DFT results

Compound, Space group, Case, Functional, Result
Sc4Ni3Sn, "C2/m, no. 12", -, HSEsol+SOC, calculated band gap 0.00 eV
Sr2IrGe, "R3m, no. 160", "Ni-for-Ir substitution, Ni doping level: 25%", vdW-DF2, "near-Fermi-level density of states (DOS, window half-width ≈ 0.4 eV) 0.782 states/eV per atom"